DFT results

Hf6ZrTaN8 (Fmm2); MACE-MPA-0 (machine-learned potential); lowest optical phonon at the zone centre (negative if imaginary) 105.8 cm⁻¹
InGaAs$_2$ (R$\bar{3}$m), in the InGaTe$_2$ lattice; CHGNet 0.3.0 (machine-learned potential); lowest optical phonon at the zone centre (negative if imaginary) -74.55 cm⁻¹
TiReS$_4$, two-dimensional (2D) nanosheet; PW91; work function 5.89 eV
NaBiTeSe (P3m1), ordered, space group P3m1, 17% unlike pairs; HSE06@PBE; calculated band gap 1.02 eV